r2SCAN+rVV10 gives tetragonal tungsten oxytribromide (space group P4₂/mnm, tetragonal) a net moment of 0.00 μB/atom.